1. MgW5O16 in Pc: r²SCAN+U bulk modulus K 148 GPa
2. TaNi5 in Cmmm: r²SCAN average formation energy E_f for a vacancy set 1.64 eV
3. Y8ZrN11 in P4mm: r²SCAN average surface energy γ_avg of the Wulff particle 0.56 J/m2, fractional area of the dominant set of symmetry-equivalent faces on the Wulff polyhedron 61 %, flatness of the Wulff polyhedron 3.11, elongation of the equilibrium crystal shape 1, sphericity of the equilibrium crystal shape 0.69, formation energy ΔEf for a 5 nm crystallite -1.599 eV per atom
4. Ba3GaN3(100) surface in C2/m: r²SCAN surface formation energy 0.55 J/m2
5. FeNi4N(010) surface in Cmmm: r²SCAN electron work function 5.01 eV
6. La6Ac2O10NF in Pm: r²SCAN formation energy -3.50 eV per atom
7. Sc5GeSe5 in C2/m: r²SCAN formation energy -1.79 eV per atom
8. Ba10(AsO4)6(O2) in P-3: r²SCAN magnetic moment 0.00 Bohr magnetons per atom
9. alpha-dicobalt silicide: r²SCAN mass density 7.74 g cm⁻³, formation energy ΔEcp relative to the most competing phases 4 meV/atom, cohesive energy Ec 5.02 eV per atom, density of states at the Fermi energy 0.47 per eV per atom; vs measured: density 7.28 g/cm³ (273 K)
10. LiInHfZrS6 in C2/c: r²SCAN+rVV10 mass density 4.39 g cm⁻³, formation energy ΔEcp relative to the most competing phases 26 meV/atom, cohesive energy Ec 5.05 eV per atom
11. ordered Cd0.25Zn0.75P2 in C2: r²SCAN+rVV10 G-modulus 42 GPa, E-modulus 106 GPa
12. Sr3HfO5 in P4/mbm, (001) surface: r²SCAN+rVV10 surface formation energy 0.89 J/m2